With r2SCAN+rVV10, we obtain for a neutral P atom on Sb's site in clean AlSb(110) surface (surface supercell of 1.61 nm²) a Bader charge of P in the top atomic layer of -2.04 e, a net Bader charge on the P atom in the second atomic layer of -2.19 e, a net Bader charge on the P atom in the third atomic layer of -2.16 e, a net atomic charge of P from Bader analysis, fourth atomic layer of -2.16 e and a Bader atomic charge of P in layer 6 of -2.16 e.